[r²SCAN] Mn4 Ru1 V5 (P4/mmm): worst-axis resistivity scaling figure of merit ρ0 × λ = 17.1 ×10⁻¹⁶ Ω m², current spin polarization = 49 %
[HSE] Li2PrDyO2Se2 (P4mm) (remark: 4f levels left out): theoretical energy gap = 3.48 eV
[r2SCAN+rVV10] Ca2PbUS6 (R3): atomic volume = 26.1 A^3/atom
[r2SCAN shifted to the HSE06 gap] Cs3Rb2AtO6 (C2/m): static refractive index n(0) = 1.81, high-frequency dielectric constant = 3.29, n(589 nm) = 1.87, long-wavelength birefringence = 0.031, optical anisotropy Δn (589 nm) = 0.043, E_onset (direct absorption, α = 1/μm) = 3.00 eV
[r²SCAN] PrCo3Ga2 (P6/mmm): maximum sphere-projected spin moment ms without 4f moments = 1.85 μB
[r²SCAN] Mn1 Se4 Zn3 (I-42m): Zn 3d orbital occupancy per atom = 10, normalized first moment of the occupied Zn 3d projected density of states about the VBM = -6.55 eV, Mn 3d orbital occupancy per atom = 5.3, normalized first moment of the occupied Mn 3d projected density of states about the VBM = -2.63 eV, Se 4p orbital occupancy per atom = 5.2, normalized first moment of the occupied Se 4p projected density of states about the VBM = -2.61 eV
[r²SCAN] Ca1 Cu1 In1 La1 (F-43m): atomic volume = 26.9 A^3/atom
[r²SCAN] Pd4 Si3 Sn1 (Pm): single-crystal elastic constant C46 = 0.6 GPa
[r²SCAN] trilead bis(orthophosphate) (C2/c): theoretical minimum vertical gap between the valence and conduction bands = 3.86 eV, theoretical band gap including spin-orbit coupling = 3.57 eV
[r2SCAN+rVV10] Hg3HfSe2Cl6 (P-3m1): Hg 5d orbital occupancy per atom = 9.9, normalized first moment of the occupied Hg 5d projected density of states about the VBM = -5.34 eV, Hf 5d orbital occupancy per atom = 2.4, Se 4p orbital occupancy per atom = 4.6, normalized first moment of the occupied Se 4p projected density of states about the VBM = -1.61 eV, Cl 3p orbital occupancy per atom = 5.5
[HSE] Ba2 Hf1 O6 Ru1 (Fm-3m): theoretical energy gap = 0.96 eV
[r²SCAN] LaTaSi (P4/nmm): single-crystal elastic constant C11 = 134 GPa, single-crystal elastic constant C12 = 98.6 GPa, single-crystal elastic constant C13 = 36.8 GPa, single-crystal elastic constant C33 = 92.8 GPa, single-crystal elastic constant C44 = 43.8 GPa, single-crystal elastic constant C66 = 80.8 GPa
[r²SCAN] Al2 Co1 Pd1 (P4/mmm): theoretical energy gap = 0.00 eV
[r2SCAN+rVV10] Br5 I1 Rb2 Sn1 (I4mm): theoretical minimum vertical gap between the valence and conduction bands = 1.11 eV, theoretical band gap including spin-orbit coupling = 0.94 eV
[r²SCAN] Ag1 Cr1 Hf1 S4 (Imma): ∂Eg/∂p = -32.5 meV/GPa, theoretical band-gap deformation potential dE_g/d ln V = 2.64 eV, theoretical derivative of the smallest direct gap with respect to ln V = 2.64 eV, volume scaling exponent of the magnetic moment = 0.43, inverse volume compressibility = 81.2 GPa
[r2SCAN+rVV10 shifted to the HSE06 gap] Ca1 Cl5 Cs1 Tl2 (Immm): E_onset (direct absorption, α = 1/μm) = 5.01 eV, theoretical onset–gap separation (E_onset − E_gap) = 0.03 eV, E_onset (direct absorption, α = 10/μm) = 5.44 eV, direct optical absorption coefficient α at λ = 589 nm = 0.00 per μm, theoretical maximum power conversion efficiency of a 0.5 μm thick solar cell from direct absorption = 0.0 %
[r²SCAN] IrPt2 (P-3m1): worst-axis resistivity scaling figure of merit ρ0 × λ = 4.70 ×10⁻¹⁶ Ω m²
[HSE] Cs1 Fe1 Se3 V1 (P21/m): theoretical minimum vertical gap between the valence and conduction bands = 1.01 eV
[r²SCAN] Br6 Ga1 In2 Y1 (R3): Eg (r2SCAN, no SOC) = 3.10 eV
[r²SCAN] Ba1 La1 O6 Ru1 Zn1 (P1): single-crystal elastic constant C45 = -6.7 GPa, single-crystal elastic constant C46 = 2.5 GPa, single-crystal elastic constant C56 = -10.9 GPa
[r²SCAN] Al4 Ir1 Pd2 Sr1 (R-3m): density of states at the Fermi energy = 0.46 per eV per atom
[r²SCAN] Ca1 O6 Rh2 Ru1 (R3): net magnetic moment μ = 0.20 μB/atom
[r²SCAN] Ba1 Ge2 Pt1 (Cmcm): nearest-neighbour Pt–Ge distance = 2.52 Å, nearest-neighbour Ba–Ge distance = 3.37 Å
[r²SCAN] Ge3 Mg6 Sr2 (P-62m): mean Bader charge on strontium atoms = 1.36 e, mean Bader charge on magnesium atoms = 1.25 e, mean Bader charge on germanium atoms = -2.95 e